First-principles data

Calculations on HfOsP [P-62m, no. 189] (wavelength: 633, thickness: 10) with r2SCAN, from the optical spectrum yield a Drude plasma frequency of 3.24 eV.